First-principles data

formula	symmetry	system	theory	remark	result
PtAl2	Fm-3m	Cl migration by the interstitial mechanism, at rest Cl takes a site of Pt and pushes that atom out	PBEsol on rescaled r²SCAN geometries	not checked against measurements; the lowest interstitial has a host atom off its site, which may take a high barrier to reach; in the undisturbed crystal it would dissolve less, bind to vacancies much more strongly and perhaps move faster; an unconverged hop may be higher; reaching this path from the most stable site may cost more	migration barrier for diffusion in three dimensions (without zero-point energy) 2.19 eV; migration barrier for diffusion in three dimensions (with zero-point energy from r2SCAN) 2.19 eV
aqueous conversion of [Sn(NH2OH)2(H2O)2]²⁺ (distorted seesaw, singlet, ligand bound by 2 O on N, protonated at amine N ×2) to [Sn(NH2OH)2(H2O)3]²⁺ (square pyramidal, singlet, ligand bound by 2 O on N, protonated at amine N ×2)	-	balanced by liquid water; ligand, in any protonation state: hydroxylamine	ωB97M-V/SMD//B3LYP-D4 with no outer waters	not checked against measurements	standard Gibbs energy change at 25 °C 4.3 kJ/mol